Computed values

Q: What does DFT (r2SCAN) give for PdRhLa2 in C2/m?
A: The mean net atomic charge of La from Bader analysis is 1.34 e, the mean net atomic charge of Rh from Bader analysis is -1.43 e and the mean net atomic charge of Pd from Bader analysis is -1.24 e.

Q: What does DFT (r2SCAN) give for Sc3CaS4 in Cmmm?
A: The bulk elastic modulus is 93 GPa.

Task: estimate the DFT (r2SCAN) result for GaNb4C2N in P-6m2.
Answer: EFG tensor eigenvalue V_zz for N -0.20 ×10²¹ V/m², asymmetry parameter η of the N EFG tensor 0.00, N quadrupolar coupling magnitude 0.100 MHz and maximum nitrogen nuclear quadrupole resonance (NQR) frequency 0.075 MHz

Task: estimate the DFT (r2SCAN) result for NiNbB2 in Pnma.
Answer: formation energy -0.66 eV atom⁻¹

Task: estimate the DFT (r2SCAN) result for GaRuSc2 in P4/mmm.
Answer: optical absorption per unit volume of a small spherical particle in water between 400 and 700 nm 13 μm²/μm³ and optical absorption per unit volume of a small spherical particle in water between 700 and 1350 nm 5.4 μm²/μm³

Task: estimate the DFT (r2SCAN) result for GaZn6Mg2 in P-3m1.
Answer: CIELAB lightness 92, CIE a* -1, b* value -1 and CIE 1976 a,b chroma 1

Q: What does DFT (r2SCAN) give for PtTi2N in Cmcm?
A: The atomic volume is 12.6 Å³ per atom.

Q: What does DFT (r2SCAN) give for PuTaO4 in P2/c?
A: The formation energy is -3.36 eV atom⁻¹.

Task: estimate the r2SCAN+rVV10 result for Au(NO2)(NO3)4 in P21/c.
Answer: electron effective mass 15.00 m_e

Task: estimate the DFT (r2SCAN) result for GaNiEr3S7 in P63.
Answer: S 3p PDOS per atom integrated over occupied states 4.7 and occupied S 3p band centre relative to the VBM -2.55 eV

Task: estimate the r2SCAN+rVV10 result for ZrPuK2Te4 in P2/m.
Answer: density of states at the Fermi level 0.47 per eV per atom

Task: estimate the r2SCAN+rVV10 result for AgSe6I2 in P-1.
Answer: formation energy -0.04 eV atom⁻¹

Q: What does DFT (r2SCAN) give for Zr4BTe4 in C2/m?
A: The CIELAB lightness is 70, the CIE a* is 0.00, the b* value is 3 and the CIE 1976 a,b chroma is 3.

Task: estimate the DFT (r2SCAN) result for Pt3Ho in Pm-3m.
Answer: formation energy -1.14 eV atom⁻¹

Task: estimate the DFT (r2SCAN) result for Zn2Y5Sb in I4/mcm.
Answer: CIELAB lightness 74, CIE a* 2, b* value 11 and CIE 1976 a,b chroma 11

Task: estimate the r2SCAN+rVV10 result for C3H13Cl2N3OPt in P-1.
Answer: minimum N–H interatomic distance 1.02 Å, minimum H–C interatomic distance 1.09 Å, minimum C–O interatomic distance 1.24 Å, minimum N–C interatomic distance 1.33 Å, minimum N–Pt interatomic distance 2.04 Å and minimum Pt–Cl interatomic distance 2.32 Å

Task: estimate the DFT (r2SCAN) result for La2C2O in C2/c.
Answer: real relative permittivity (n² − k²) at 633 nm 1.6 and imaginary part of the relative permittivity at 633 nm 6.2

Task: estimate the hybrid DFT (HSE06) result for Cs3TlV2Cl9 in C2/m.
Answer: largest absolute integrated magnetization in any V atomic sphere 2.38 μ_B

Task: estimate the r2SCAN+rVV10 result for AgY3Na2Se6 in C2/m.
Answer: effective mass of electrons at an angle of 2° to the crystallographic a axis 0.54 m_e, conduction-band effective mass along b 0.56 m_e and electron effective mass m_e* at 2° from the (001) normal 0.76 m_e

Task: estimate the DFT (r2SCAN) result for CoAsP in P21/c.
Answer: shear modulus μ 122 GPa, Young's modulus (Y) 292 GPa, Poisson's coefficient ν 0.19, mass per unit volume 6.46 g/cm3, bulk modulus B 156 GPa and universal elastic anisotropy (A_U) 0.59

Task: estimate the DFT (r2SCAN) result for NiFe15 in Pm-3m.
Answer: atomic volume 11.6 Å³ per atom

Q: What does r2SCAN shifted to the HSE06 gap give for MgLaON in Pca21?
A: The refractive index extrapolated to infinite wavelength is 2.24, the high-frequency relative permittivity is 5.00, the index of refraction at 589 nm is 2.37, the zero-frequency electronic birefringence Δn(0) is 0.088, the optical birefringence at 589 nm is 0.148 and the photon energy hν at the 1 per micron onset of direct absorption is 2.64 eV.

Task: estimate the DFT (r2SCAN) result for Au2AgCu in I4/mmm.
Answer: resistivity–mean free path product along the worst axis 9.26 ×10⁻¹⁶ Ω m²

Task: estimate the r2SCAN+rVV10 result for SeF in P1.
Answer: minimum Se–F interatomic distance 1.72 Å and minimum Se–Se interatomic distance 2.34 Å

Q: What does hybrid DFT (HSE06) give for (NH4)2Fe(SO4)2·6H2O in P21/c?
A: The largest absolute integrated magnetization in any Fe atomic sphere is 3.51 μ_B.

Task: estimate the DFT (r2SCAN) result for InZn2Au2 in I4/mmm.
Answer: Au 5d PDOS per atom integrated over occupied states 9.7, centroid of the occupied Au 5d PDOS (E_F = 0) -5.05 eV, Zn 3d PDOS per atom integrated over occupied states 10, centroid of the occupied Zn 3d PDOS (E_F = 0) -7.74 eV, In 5s PDOS per atom integrated over occupied states 1.5 and centroid of the occupied In 5s PDOS (E_F = 0) -5.05 eV

Q: What does DFT (r2SCAN) give for AlZr2Sc in Cmcm?
A: The mean net atomic charge of Sc from Bader analysis is 1.19 e, the mean net atomic charge of Zr from Bader analysis is 0.16 e and the mean net atomic charge of Al from Bader analysis is -1.52 e.

Task: estimate the r2SCAN+rVV10 result for KBSe4 in C2/c.
Answer: K 3p PDOS per atom integrated over occupied states 6.0, occupied K 3p band centre relative to the VBM -13.52 eV, B 2p PDOS per atom integrated over occupied states 2.4, Se 4p PDOS per atom integrated over occupied states 4.3 and occupied Se 4p band centre relative to the VBM -2.64 eV

Q: What does DFT (r2SCAN) give for RhYSi in Pnma?
A: The partial DOS of Y 4d states at E_F per eV and Y atom is 0.46, the partial DOS of Rh 4d states at E_F per eV and Rh atom is 0.37 and the partial DOS of Si 3p states at E_F per eV and Si atom is 0.31.

Task: estimate the DFT (r2SCAN) result for Fe4Ni15Si in P4/mmm.
Answer: formation energy -0.18 eV atom⁻¹

Task: estimate the r2SCAN+U+rVV10 shifted to the HSE06 gap result for MnPbGe2Cl8 in P-1.
Answer: index of refraction at 589 nm along a principal axis tilted 30° from a 2.05, real part of the refractive index at 589 nm with the electric field 45° off the b axis 2.10 and n at 589 nm along the indicatrix axis 41° from the crystallographic c axis 2.12

Task: estimate the DFT (r2SCAN) result for Zn9Cu2La3 in Immm.
Answer: La 5d PDOS per atom integrated over occupied states 3.1, centroid of the occupied La 5d PDOS (E_F = 0) -2.16 eV, La 4f PDOS per atom integrated over occupied states 0.2, centroid of the occupied La 4f PDOS (E_F = 0) -1.45 eV, Cu 3d PDOS per atom integrated over occupied states 9.8 and centroid of the occupied Cu 3d PDOS (E_F = 0) -2.96 eV